DFT results

r²SCAN+rVV10 run on La6SiSe3S2 in C2/m finished: nearest-neighbour La–S distance = 2.94 Å, nearest-neighbour La–Si distance = 2.96 Å, nearest-neighbour La–Se distance = 3.07 Å
r²SCAN run on KSnVO5 in C2/c finished: nearest-neighbour V–O distance = 1.71 Å, nearest-neighbour Sn–O distance = 1.95 Å, nearest-neighbour K–O distance = 2.53 Å
r²SCAN run on Sr2Ca in I4/mmm finished: nearest-neighbour Sr–Ca distance = 4.11 Å
r²SCAN run on YIr2Al2 in P4/nmm finished: nearest-neighbour Ir–Al distance = 2.44 Å, nearest-neighbour Y–Ir distance = 3.16 Å
r²SCAN+rVV10 run on niobium(IV) iodide (NbI4) in Cmc21 finished: nearest-neighbour Nb–I distance = 2.71 Å
r²SCAN run on Ti2RuB2 in P4/mbm finished: first-neighbor distance r(B–B) = 1.81 Å, nearest-neighbour Ti–B distance = 2.35 Å, nearest-neighbour Ru–B distance = 2.37 Å
r²SCAN+rVV10 run on KCe2Ag3S6 in C2/m finished: nearest-neighbour Ag–S distance = 2.45 Å, nearest-neighbour Ce–S distance = 2.61 Å, nearest-neighbour K–S distance = 3.09 Å
r²SCAN run on La2MnRh3Ge4 in P-4m2 finished: nearest-neighbour Rh–Ge distance = 2.46 Å, nearest-neighbour Mn–Ge distance = 2.52 Å, nearest-neighbour La–Ge distance = 3.23 Å
r²SCAN run on TaNi4Al5 in P4/mmm finished: nearest-neighbour Ni–Al distance = 2.47 Å, first-neighbor distance r(Ta–Ta) = 2.86 Å
r²SCAN run on LaScTiIr2 in I-4m2 finished: nearest-neighbour Sc–Ir distance = 2.62 Å, nearest-neighbour Ti–Ir distance = 2.62 Å, nearest-neighbour La–Ir distance = 3.32 Å
r²SCAN run on Mg2IrH7 in R-3m finished: nearest-neighbour Ir–H distance = 1.65 Å, nearest-neighbour Mg–H distance = 1.78 Å
r²SCAN run on CoIrSb2 in P-3m1 finished: nearest-neighbour Co–Sb distance = 2.61 Å, nearest-neighbour Co–Ir distance = 2.67 Å
r²SCAN+U+rVV10 run on Rb3Na3MnBr8 in R-3m finished: nearest-neighbour Mn–Br distance = 2.74 Å, nearest-neighbour Na–Br distance = 2.96 Å, nearest-neighbour Rb–Br distance = 3.35 Å
r²SCAN run on LaMnNiC2 in I-4m2 finished: nearest-neighbour Mn–C distance = 1.95 Å, nearest-neighbour Ni–C distance = 1.95 Å, nearest-neighbour La–C distance = 2.96 Å
r²SCAN+U+rVV10 run on KCu6Cl12 in R-3 finished: nearest-neighbour Cu–Cl distance = 2.24 Å, nearest-neighbour K–Cl distance = 3.35 Å
r²SCAN+rVV10 run on RbLaZnS3 in Cmcm finished: nearest-neighbour Zn–S distance = 2.30 Å, nearest-neighbour La–S distance = 2.87 Å, nearest-neighbour Rb–S distance = 3.37 Å
r²SCAN run on BaYCuS3 in P21/m finished: nearest-neighbour Cu–S distance = 2.33 Å, nearest-neighbour Y–S distance = 2.70 Å, nearest-neighbour Ba–S distance = 3.17 Å
r²SCAN run on Ca2ZnOsO6 in P21/c finished: nearest-neighbour Os–O distance = 1.91 Å, nearest-neighbour Zn–O distance = 2.06 Å, nearest-neighbour Ca–O distance = 2.32 Å
r²SCAN+rVV10 run on Na3Np2PuSe6 in C2/m finished: nearest-neighbour Np–Se distance = 2.93 Å, nearest-neighbour Pu–Se distance = 2.93 Å, nearest-neighbour Na–Se distance = 3.03 Å
r²SCAN run on CaCu3Ga2Ta2O12 in Pn-3 finished: nearest-neighbour Cu–O distance = 1.97 Å, nearest-neighbour Ga–O distance = 1.98 Å, nearest-neighbour Ta–O distance = 1.99 Å, nearest-neighbour Ca–O distance = 2.62 Å
r²SCAN run on CsScH2As2O8 in P-1 finished: nearest-neighbour H–O distance = 0.99 Å, nearest-neighbour As–O distance = 1.66 Å, nearest-neighbour Sc–O distance = 2.04 Å, nearest-neighbour Cs–O distance = 2.99 Å
r²SCAN run on MnPt8Ga2 in C2/m finished: nearest-neighbour Pt–Ga distance = 2.51 Å, nearest-neighbour Mn–Pt distance = 2.65 Å
r²SCAN run on aluminium trifluoride (AlF3) in Cmmm finished: nearest-neighbour Al–F distance = 1.79 Å
r²SCAN run on RbK2IF8 in I-4m2 finished: nearest-neighbour I–F distance = 2.13 Å, nearest-neighbour K–F distance = 2.73 Å, nearest-neighbour Rb–F distance = 2.76 Å